Q: What does r²SCAN+U give for Fr2NiF5 (space group P4/mmm)?
A: The convex hull distance ΔE_hull is 0.0 meV/atom, the theoretical density is 5.60 g/cc and the E_form (SOC) is -2.516 eV atom⁻¹.

Q: What does r²SCAN shifted to the HSE06 gap give for SrSnO3 (space group R-3c)?
A: The ordinary index n_o at 589 nm (E ⊥ c) is 1.97 and the n (E ∥ c, λ = 589 nm) is 1.94.